DFT results

Crystal; Space group; Method; Film's extinction coefficient k at 365 nm; Film's refractive index n at 365 nm
PbGeO3; R-3; r²SCAN with the gap of HSE06, with independent particles; 0.00; 2.09